Computed values

According to DFT-r2SCAN, Cd2Cs3KSn2 [Pm] has a number of electrons in occupied 5s states per Sn atom of 1.7, a Sn 5s-band center vs. VBM (occupied states) of -6.19 eV, a number of electrons in occupied 5p states per Sn atom of 3.9 and a Sn 5p-band center vs. VBM (occupied states) of -0.90 eV. According to r2SCAN+rVV10, BaNa2Sb2Zn [Pmc21] has a number of electrons in occupied 5p states per Ba atom of 6.0, a Ba 5p-band center vs. VBM (occupied states) of -13.38 eV, a number of electrons in occupied 3d states per Zn atom of 10, a Zn 3d-band center vs. VBM (occupied states) of -7.20 eV, a number of electrons in occupied 5s states per Sb atom of 1.8 and a Sb 5s-band center vs. VBM (occupied states) of -8.66 eV. At the DFT-r2SCAN level, Ag4GaSn [Imma] shows a number of electrons in occupied 5s states per Sn atom of 1.7, a barycentre of the filled part of the Sn 5s band referenced to the Fermi energy of -7.18 eV, a number of electrons in occupied 5p states per Sn atom of 2.9 and a barycentre of the filled part of the Sn 5p band referenced to the Fermi energy of -3.36 eV. According to DFT-r2SCAN, PtSc2Zn [Fm-3m] has a number of electrons in occupied 3d states per Sc atom of 2.0, a barycentre of the filled part of the Sc 3d band referenced to the Fermi energy of -2.29 eV, a number of electrons in occupied 5d states per Pt atom of 9.0, a barycentre of the filled part of the Pt 5d band referenced to the Fermi energy of -3.82 eV, a number of electrons in occupied 3d states per Zn atom of 9.9 and a barycentre of the filled part of the Zn 3d band referenced to the Fermi energy of -7.51 eV. According to r2SCAN+rVV10, C12H16O5 [P-1] has a number of electrons in occupied 2p states per C atom of 2.8, a C 2p-band center vs. VBM (occupied states) of -4.52 eV, a number of electrons in occupied 1s states per H atom of 0.6, a H 1s-band center vs. VBM (occupied states) of -5.21 eV, a number of electrons in occupied 2p states per O atom of 4.3 and an O 2p-band center vs. VBM (occupied states) of -4.06 eV. According to DFT-r2SCAN, Sc4TiZn5 [P4/mmm] has a number of electrons in occupied 3d states per Sc atom of 2.2, a barycentre of the filled part of the Sc 3d band referenced to the Fermi energy of -1.59 eV, a number of electrons in occupied 3d states per Ti atom of 3.2, a barycentre of the filled part of the Ti 3d band referenced to the Fermi energy of -1.33 eV, a number of electrons in occupied 3d states per Zn atom of 9.9 and a barycentre of the filled part of the Zn 3d band referenced to the Fermi energy of -7.26 eV. According to DFT-r2SCAN, As3Ca2Ni4P [P-4m2] has a number of electrons in occupied 3d states per Ni atom of 8.9, a barycentre of the filled part of the Ni 3d band referenced to the Fermi energy of -2.14 eV, a number of electrons in occupied 4s states per As atom of 1.7, a barycentre of the filled part of the As 4s band referenced to the Fermi energy of -11.79 eV, a number of electrons in occupied 4p states per As atom of 4.1 and a barycentre of the filled part of the As 4p band referenced to the Fermi energy of -4.08 eV. At the DFT-r2SCAN level, Cs3KO8Tc2 [C2/m] shows a number of electrons in occupied 2p states per O atom of 4.9 and an O 2p-band center vs. VBM (occupied states) of -4.82 eV. At the DFT-r2SCAN level, O12P4Sb [P-1] shows a number of electrons in occupied 5s states per Sb atom of 1.3, a Sb 5s-band center vs. VBM (occupied states) of -6.98 eV, a number of electrons in occupied 5p states per Sb atom of 1.1, a Sb 5p-band center vs. VBM (occupied states) of -6.89 eV, a number of electrons in occupied 3p states per P atom of 1.1 and a P 3p-band center vs. VBM (occupied states) of -6.57 eV. At the DFT-r2SCAN level, Fe13Si3 [Pm-3m] shows a number of electrons in occupied 3d states per Fe atom of 6.8, a barycentre of the filled part of the Fe 3d band referenced to the Fermi energy of -2.59 eV, a number of electrons in occupied 3p states per Si atom of 3.3 and a barycentre of the filled part of the Si 3p band referenced to the Fermi energy of -4.70 eV. At the DFT-r2SCAN level, AsLa2Rh8 [Amm2] shows a number of electrons in occupied 4s states per As atom of 1.5, a barycentre of the filled part of the As 4s band referenced to the Fermi energy of -12.17 eV, a number of electrons in occupied 4p states per As atom of 3.4 and a barycentre of the filled part of the As 4p band referenced to the Fermi energy of -4.53 eV. According to DFT-r2SCAN, SrSc2Ni9 [R-3m] has a number of electrons in occupied 3d states per Sc atom of 1.9, a barycentre of the filled part of the Sc 3d band referenced to the Fermi energy of -2.38 eV, a number of electrons in occupied 3d states per Ni atom of 8.9 and a barycentre of the filled part of the Ni 3d band referenced to the Fermi energy of -1.96 eV. At the DFT-r2SCAN level, LaMgRuIn3 [Pmma] shows a number of electrons in occupied 5s states per In atom of 1.1, a barycentre of the filled part of the In 5s band referenced to the Fermi energy of -5.75 eV, a number of electrons in occupied 5p states per In atom of 2.2 and a barycentre of the filled part of the In 5p band referenced to the Fermi energy of -2.67 eV. According to r2SCAN+U, Rb2BiCu3F12 [C2/m] has a number of electrons in occupied 4p states per Rb atom of 6.0, a Rb 4p-band center vs. VBM (occupied states) of -7.53 eV, a number of electrons in occupied 6s states per Bi atom of 1.9, a Bi 6s-band center vs. VBM (occupied states) of -7.08 eV, a number of electrons in occupied 6p states per Bi atom of 0.9 and a Bi 6p-band center vs. VBM (occupied states) of -3.87 eV. According to DFT-r2SCAN, YAuAl4Si2 [R-3m] has a number of electrons in occupied 3p states per Si atom of 3.2 and a barycentre of the filled part of the Si 3p band referenced to the Fermi energy of -3.37 eV. According to r2SCAN+U+rVV10, Br2Cl4CoK2 [C2/m] has a number of electrons in occupied 3p states per K atom of 6.0, a barycentre of the filled part of the K 3p band referenced to the Fermi energy of -11.94 eV, a number of electrons in occupied 3d states per Co atom of 7.2, a barycentre of the filled part of the Co 3d band referenced to the Fermi energy of -3.71 eV, a number of electrons in occupied 4p states per Br atom of 5.4 and a barycentre of the filled part of the Br 4p band referenced to the Fermi energy of -1.51 eV. According to DFT-r2SCAN, BeLi2O4Si [C2221] has a number of electrons in occupied 3p states per Si atom of 0.9, a Si 3p-band center vs. VBM (occupied states) of -3.98 eV, a number of electrons in occupied 2p states per O atom of 5.2 and an O 2p-band center vs. VBM (occupied states) of -2.32 eV. According to DFT-r2SCAN, BiCaPd [Pnma] has a number of electrons in occupied 4d states per Pd atom of 9.5, a barycentre of the filled part of the Pd 4d band referenced to the Fermi energy of -2.87 eV, a number of electrons in occupied 6s states per Bi atom of 1.8, a barycentre of the filled part of the Bi 6s band referenced to the Fermi energy of -11.25 eV, a number of electrons in occupied 6p states per Bi atom of 4.1 and a barycentre of the filled part of the Bi 6p band referenced to the Fermi energy of -2.76 eV. According to DFT-r2SCAN, NbCoSi [Pnma] has a number of electrons in occupied 4d states per Nb atom of 4.4, a barycentre of the filled part of the Nb 4d band referenced to the Fermi energy of -2.79 eV, a number of electrons in occupied 3d states per Co atom of 8.0, a barycentre of the filled part of the Co 3d band referenced to the Fermi energy of -2.08 eV, a number of electrons in occupied 3p states per Si atom of 3.0 and a barycentre of the filled part of the Si 3p band referenced to the Fermi energy of -3.96 eV. According to r2SCAN+U, CoCrO6Ru [P42nm] has a number of electrons in occupied 2p states per O atom of 4.8 and a barycentre of the filled part of the O 2p band referenced to the Fermi energy of -4.13 eV. At the r2SCAN+rVV10 level, I6In2MgSr [R3] shows a number of electrons in occupied 5s states per In atom of 2.0, an In 5s-band center vs. VBM (occupied states) of -2.49 eV, a number of electrons in occupied 5p states per In atom of 0.9, a number of electrons in occupied 5p states per I atom of 5.5 and an I 5p-band center vs. VBM (occupied states) of -1.85 eV. At the r2SCAN+U level, Cr2O8PaTi [I-4m2] shows a number of electrons in occupied 3d states per Ti atom of 1.8, a Ti 3d-band center vs. VBM (occupied states) of -4.44 eV, a number of electrons in occupied 2p states per O atom of 4.8 and an O 2p-band center vs. VBM (occupied states) of -3.93 eV. According to r2SCAN+rVV10, C4H12CuN2O6 [C2/c] has a number of electrons in occupied 2p states per C atom of 2.2, a C 2p-band center vs. VBM (occupied states) of -6.25 eV, a number of electrons in occupied 2p states per O atom of 4.7 and an O 2p-band center vs. VBM (occupied states) of -4.12 eV. According to r2SCAN+rVV10, Al2Ba3P4 [C2/c] has a number of electrons in occupied 5p states per Ba atom of 6.0, a Ba 5p-band center vs. VBM (occupied states) of -13.07 eV, a number of electrons in occupied 3p states per Al atom of 1.9, a number of electrons in occupied 3p states per P atom of 4.5 and a P 3p-band center vs. VBM (occupied states) of -1.72 eV. According to DFT-r2SCAN, Cs2F2H4Si [C2/m] has a number of electrons in occupied 2p states per F atom of 5.7 and a F 2p-band center vs. VBM (occupied states) of -4.88 eV. According to DFT-r2SCAN, Sr2LaOsO6 [P21/c] has a number of electrons in occupied 5d states per La atom of 1.3, a La 5d-band center vs. VBM (occupied states) of -3.73 eV, a number of electrons in occupied 4f states per La atom of 0.3, a La 4f-band center vs. VBM (occupied states) of -2.70 eV, a number of electrons in occupied 5d states per Os atom of 5.2 and an Os 5d-band center vs. VBM (occupied states) of -4.28 eV. At the DFT-r2SCAN level, Au2BaCaGa2 [P-3m1] shows a number of electrons in occupied 4p states per Ga atom of 2.7 and a barycentre of the filled part of the Ga 4p band referenced to the Fermi energy of -2.12 eV. According to DFT-r2SCAN, Ca2Ni4SiSn [P-3m1] has a number of electrons in occupied 3p states per Si atom of 3.5 and a barycentre of the filled part of the Si 3p band referenced to the Fermi energy of -3.32 eV. According to r2SCAN+rVV10, C10H22O4SeSn2 [P-1] has a number of electrons in occupied 5s states per Sn atom of 1.0, a Sn 5s-band center vs. VBM (occupied states) of -6.65 eV, a number of electrons in occupied 5p states per Sn atom of 1.5, a Sn 5p-band center vs. VBM (occupied states) of -3.22 eV, a number of electrons in occupied 1s states per H atom of 0.7 and a H 1s-band center vs. VBM (occupied states) of -5.17 eV. At the r2SCAN+rVV10 level, AsBi3Ca6 [P21/c] shows a number of electrons in occupied 4p states per As atom of 5.0 and an As 4p-band center vs. VBM (occupied states) of -1.72 eV. According to DFT-r2SCAN, PdAsS [Pca21] has a number of electrons in occupied 3p states per S atom of 4.5 and a barycentre of the filled part of the S 3p band referenced to the Fermi energy of -4.36 eV. According to DFT-r2SCAN, YbThSi2O7 [C2] has a number of electrons in occupied 5d states per Yb atom of 0.8, an Yb 5d-band center vs. VBM (occupied states) of -7.30 eV, a number of electrons in occupied 4f states per Yb atom of 13.8, an Yb 4f-band center vs. VBM (occupied states) of -0.06 eV, a number of electrons in occupied 6d states per Th atom of 1.3 and a Th 6d-band center vs. VBM (occupied states) of -7.82 eV.